Computed values

| crystal | symmetry | functional | V/N [Å3/atom] |
|---|---|---|---|
| orthorhombic LaO4SrTi | Cmcm, orthorhombic | r2SCAN | 14 |
| orthorhombic Cs4GdRbSe4 | Pmmn, orthorhombic | PBE | 50 |
| monoclinic F6Ge2Mn | C2/c, monoclinic | r²SCAN+U | 21 |
| monoclinic S2Te | C2, monoclinic | r²SCAN+rVV10 | 27 |